Computed values

formula	space group	case	functional	remark	result
Pt	Fm-3m	freestanding [111]-oriented nanowire, 0.44 nm in diameter,, 7 atoms per unit cell	DFT (PBEsol)	-	DOS at E_F 2.15 states/(eV atom)
amorphous solid ZrSi2	-	generated by melt quenching	r2SCAN on PBEsol geometries	a learned potential made the glass	density of states at the Fermi energy N(E_F) 0.41 states/(eV atom); energy above the Cmcm crystal 0.310 eV/atom